According to r²SCAN+rVV10 on rescaled r²SCAN geometries, diffusion of interstitial iodine in Cu (copper) (space group Fm-3m, cubic) (stable configuration: substitutional I on the Cu sublattice plus the ejected Cu atom) (remark: not checked against measurements; the small cell strains the interstitial, raising its energy; the small cell strains the saddle, raising its energy) has a migration barrier for diffusion in three dimensions (without zero-point energy) of 1.03 eV and a migration barrier for diffusion in three dimensions (with zero-point energy from r2SCAN) of 1.03 eV.